Na on Mg's site next to a vacancy of Mg in MgO (space group Fm-3m) (charge +1, spin 2, about C2v symmetry, nucleus: O with 6 Mg at 2.07 to 2.14 Å, 2.81 Å from the atom with the most spin, mean of 2 alike) was studied in r2SCAN on HSE06 geometries (remark: in a test radical the isotropic part was over 25% off the all-electron value), where its isotropic ¹⁷O hyperfine coupling a equals -2.51 MHz and its axial ¹⁷O hyperfine coupling b (A∥ = a + 2b) equals -3.06 MHz.

the aqueous cleavage of the Si-Ge bond of SiH3-GeH3 (a cluster model of SiGe) by HF2⁻ with NH4⁺ (3 further explicit waters, etchant at 1 mol/L, its parts already together, associative path) was studied in B3LYP-D4/C-PCM (remark: this method missed its lab check; rough, as its top isn't a saddle; ωB97M-V's barriers for Ge and SiGe are far above those from measured etch rates), where its Gibbs energy rise at 25 °C (between the two points that set ωB97M-V's barrier) equals 97.7 kJ/mol.